Cu3AuLi16 (space group I4/m) by HSE06 (remark: doubtful: it includes the strain energy of another functional's geometry) → ΔHf -0.06 eV per atom
CsAu₂As (space group No. 63) by PBEsol → ΔHf -0.29 eV per atom
Y2CuAgSe4 (space group Pm) by PBEsol → ΔHf -1.21 eV per atom
Hf₅Zr₂N₂ (space group No. 12) by HSE06 (remark: doubtful: it includes the strain energy of another functional's geometry) → ΔHf -0.79 eV per atom
Mg₃NiO₄ (space group No. 65) by PBEsol → ΔHf -2.22 eV per atom
Hf₆Co₄SiGe₅ (space group No. 8) by SevenNet-0 (machine-learned potential) → ΔHf -0.73 eV per atom
CaZrAs₂O₈ (space group No. 12) by BEEF-vdW → ΔHf -2.19 eV per atom
LaSc₂In₃ (space group No. 123) by r2SCAN → ΔHf -0.57 eV per atom
MgGdAg (space group P-62m) by HSE06 (remark: not the ground state; doubtful: it includes the strain energy of another functional's geometry) → ΔHf -0.23 eV per atom
VNiSi (space group No. 62) by PBEsol → ΔHf -0.65 eV per atom
NpSb₂ (neptunium diantimonide) (space group No. 64) by PBEsol → ΔHf -0.11 eV per atom
CdGaSbSe (space group No. 160) by HSE06 → ΔHf -0.50 eV per atom